[DFT (PBE)] B2 CoAl(110) surface, d_slab = 12.0 Å: work function φ = 4.88 eV